First-principles data

amorphous Ga-Zn oxide (Ga:Zn = 5:1), Ga atom (bonded to 4 O at 1.82 to 1.88 Å) (the lower in coupling of 2 such), defect-free, quenched sample 1
functional: HSE06 on r2SCAN geometries
remark: such values missed their lab check; a learned potential made the glass
gallium-71 quadrupolar coupling C_Q: 11.8 MHz

a-InGaZnO (In:Ga:Zn = 1:3:2), Ga atom (bonded to 4 O; 3.43 Å from the defect) at an O vacancy holding one H (charge +1; as H on metal; the missing O was bonded to 1 In, 1 Ga and 2 Zn; nearest metals Ga at 1.7 Å, Zn at 2.1 Å, Zn at 2.3 Å, In at 2.8 Å and Ga at 3.5 Å)
functional: LAK on r2SCAN geometries
remark: such values missed their lab check; a learned potential made the glass
gallium-71 quadrupolar coupling C_Q: 18.1 MHz

amorphous Ga2O3, Ga atom (bonded to 4 O; 3.84 Å from the defect) at interstitial H (charge -1; as a hydroxyl; nearest metals Ga at 2.4 Å, Ga at 2.4 Å, Ga at 2.8 Å, Ga at 3.0 Å and Ga at 3.3 Å)
functional: LAK on r2SCAN geometries
remark: such values missed their lab check; a learned potential made the glass; metals trap two of the electrons, and in HSE06 such forms are almost never as stable as charge +1; includes a lasting rearrangement of the glass
gallium-71 quadrupolar coupling C_Q: 20.8 MHz

amorphous In-Ga oxide (In:Ga = 1:1), Ga atom (neighbours O at 1.82, 1.84, 1.90 and 1.91 Å; nearest metal In at 3.17 Å; 2.36 Å from the defect) at interstitial H (charge +1; as a hydroxyl; nearest metals Ga at 2.4 Å, In at 2.7 Å, Ga at 3.0 Å, Ga at 3.0 Å and In at 3.1 Å)
functional: r²SCAN
remark: such values missed their lab check; a learned potential made the glass
gallium-71 quadrupolar coupling C_Q: -23.9 MHz
quadrupolar asymmetry parameter ηQ: 0.20

amorphous oxide of In and Ga in the atomic ratio 1:5, Ga atom (bonded to 4 O; 2.33 Å from the defect) at interstitial H (charge +1; as a hydroxyl; nearest metals Ga at 2.3 Å, Ga at 2.6 Å, Ga at 2.6 Å, Ga at 2.7 Å and Ga at 2.9 Å)
functional: r²SCAN
remark: such values missed their lab check; a learned potential made the glass
gallium-71 quadrupolar coupling C_Q: 4.5 MHz
quadrupolar asymmetry parameter ηQ: 0.74

a-InGaZnO (In:Ga:Zn = 3:1:2), Ga atom (bonded to 4 O at 1.85 to 1.90 Å), defect-free quenched configuration #1
functional: r²SCAN
remark: such values missed their lab check; a learned potential made the glass
gallium-71 quadrupolar coupling C_Q: -16.3 MHz
quadrupolar asymmetry parameter ηQ: 0.82

a-InGaZnO (In:Ga:Zn = 2:1:1), Ga atom (bonded to 4 O; 3.77 Å from the defect) at an O vacancy holding one H (charge -1; as H on metal; the missing O was bonded to 3 In and 1 Zn; nearest metals Ga at 1.6 Å, In at 1.7 Å, In at 2.4 Å, Zn at 3.0 Å and In at 3.6 Å)
functional: r²SCAN
remark: such values missed their lab check; a learned potential made the glass; metals trap two of the electrons, and in HSE06 such forms are almost never as stable as charge +1
gallium-71 quadrupolar coupling C_Q: 19.0 MHz
quadrupolar asymmetry parameter ηQ: 0.70

amorphous oxide of Ga and Zn in the atomic ratio 2:1, Ga atom (bonded to 4 O; 3.27 Å from the defect) at interstitial H (charge -1; as H on metal; nearest metals Ga at 1.6 Å, Zn at 1.8 Å, Ga at 2.9 Å, Ga at 3.2 Å and Zn at 3.2 Å)
functional: r²SCAN
remark: such values missed their lab check; a learned potential made the glass; usually not the lowest form at this charge; includes a lasting rearrangement of the glass
gallium-71 quadrupolar coupling C_Q: 18.3 MHz
quadrupolar asymmetry parameter ηQ: 0.66

a-InGaZnO (In:Ga:Zn = 1:1:4), Ga atom (bonded to 4 O; 3.65 Å from the defect) at an O vacancy (charge +2; the missing O was bonded to 1 In and 3 Zn; nearest metals Zn at 1.9 Å, Zn at 2.1 Å, In at 2.2 Å, Zn at 2.5 Å and Zn at 3.6 Å)
functional: HSE06 on r2SCAN geometries
remark: such values missed their lab check; a learned potential made the glass
gallium-71 quadrupolar coupling C_Q: -14.2 MHz

underdense amorphous InGaZnO4 of density 4.75 g/cm³, Ga atom (bonded to 4 O; 3.41 Å from the defect) at an O vacancy (charge +2; the missing O was bonded to 1 In, 1 Ga and 1 Zn; nearest metals In at 2.4 Å, Zn at 2.5 Å, Ga at 3.0 Å, Ga at 3.4 Å and Zn at 3.8 Å)
functional: HSE06 on r2SCAN geometries
remark: such values missed their lab check; a learned potential made the glass; includes a lasting rearrangement of the glass
gallium-71 quadrupolar coupling C_Q: 28.7 MHz

amorphous oxide of Ga and Zn in the atomic ratio 1:2, Ga atom (bonded to 4 O; 3.67 Å from the defect) (the higher in coupling of 2 such) at an O vacancy holding one H (charge -1; as H on metal; the missing O was bonded to 2 Ga and 2 Zn; nearest metals Ga at 1.8 Å, Zn at 2.6 Å, Zn at 2.8 Å, Zn at 3.3 Å and Zn at 3.4 Å)
functional: r²SCAN
remark: such values missed their lab check; a learned potential made the glass; metals trap two of the electrons, and in HSE06 such forms are almost never as stable as charge +1; includes a lasting rearrangement of the glass
gallium-71 quadrupolar coupling C_Q: 21.5 MHz
quadrupolar asymmetry parameter ηQ: 0.82

a-InGaZnO (In:Ga:Zn = 1:4:1), Ga atom (bonded to 4 O; 2.92 Å from the defect) at interstitial H (charge -1; as H on metal; nearest metals Ga at 1.5 Å, Zn at 1.7 Å, Ga at 2.9 Å, Ga at 3.3 Å and Ga at 3.4 Å)
functional: LAK on r2SCAN geometries
remark: such values missed their lab check; a learned potential made the glass; usually not the lowest form at this charge
gallium-71 quadrupolar coupling C_Q: -7.9 MHz